Calculated properties

crystal, space group, system, method, remark, result
cubic TiNbCo4, F-43m, "Ta_Nb center, on 1 of 4 sublattice sites", PBE, -, unit cell dimension a 6.681 Å; average distance from the dopant site to its 16 nearest neighbors 2.799 Å; lattice volume change on a per-atom basis -0.025 %
Na6PBi, P-6m2, "neutral Na vacancy (3-fold site), 24-atom cell", HSEsol, "doubtful: a missing or small moment may come from starting with too little spin, or none", net μ_spin per cell 0.000 μ_B; highest spin moment of any atom 0.000 μ_B
tetragonal Fe2CoPd, P4/mmm, "(110) surface plane, d_slab = 5.8 Å", SevenNet-l3i5 (machine-learned potential), -, surface energy γ 2.67 J m⁻²
tetragonal ScAlN2, P4/mmm, "(110) surface plane, d_slab = 10.7 Å", LDA, -, IP 3.87 eV